According to DFT-LDA, AuCu2Pd3Pt2 [C2/m, #12] (remark: doubtful: it includes the strain energy of another functional's geometry) has a mixing energy relative to Pt2AuCu5 and Pt2AuPd5 in the I4/mmm structure of 5.247 meV atom⁻¹.